Simulation summary

compound & symmetry & method & magnetic moment at the Rh site [Bohr magnetons] \\
\hline
Rh2Pd3Pt3 & Pmmm & r²SCAN & 0.94 \\